Calculated properties

* Cu (#225), substitutional Mg-P pair (both on Cu sites), 108-site supercell, pair separation 3.58 Å, lattice-site separation 3.57 Å, 4 common host neighbors: r²SCAN shortest P-Cu distance 2.51 Å, displacement of P off the lattice site 0.02 Å